Formula, Space group, Method, Formation energy per atom [eV atom⁻¹]
MoOsAlSi2, "I4mm, No. 107", r²SCAN, -0.41